{"compound": "bare InP (110) substrate", "system": "surface In atom (bonded to 3 P, and to F of the adsorbate; 0.3 Å below the adsorbate-free surface's top heavy atom) beside reacted XeF2 (split into Xe (with no bond to the surface), F (on P) and F (on In)), 0.68 nm⁻² coverage", "method": "HSE06 ΔSCF on r2SCAN+rVV10 geometries", "remark": "its lab check passed, but had no case like this; its calibration, in a metal, may not carry over; other products may be lower", "In 3d5/2 binding energy (referenced to the vacuum level of the adsorbate-free surface, calibrated to one measured line) [eV]": 449.01}
{"compound": "clean amorphous InGaZnO₄", "system": "surface In atom (bonded to 4 O, and to F of the adsorbate; 1.2 Å below the adsorbate-free surface's top heavy atom) beside reacted ClF3 (split into ClF2 (on In and O) and F (on Zn)), 0.86 nm⁻² coverage", "method": "HSE06 ΔSCF on r2SCAN+rVV10 geometries", "remark": "its lab check passed, but had no case like this; one small patch, and a learned potential made the glass; its calibration, in a metal, may not carry over; other products may be lower", "In 3d5/2 binding energy (referenced to the vacuum level of the adsorbate-free surface, calibrated to one measured line) [eV]": 451.29}
{"compound": "hydroxylated bixbyite In2O3(111), with 3.4 bridging OH per nm²", "system": "surface In atom (bonded to 5 O, and to S of the adsorbate; 1.6 Å below the adsorbate-free surface's top heavy atom) beside reacted EtSH (split into C2H5S (on In) and H (on O)), coverage 0.56 per nm²", "method": "r2SCAN ΔSCF on r2SCAN+rVV10 geometries", "remark": "its lab check passed, but had no case like this; its calibration, in a metal, may not carry over; other products may be lower", "In 3d5/2 binding energy (referenced to the vacuum level of the adsorbate-free surface, calibrated to one measured line) [eV]": 448.64}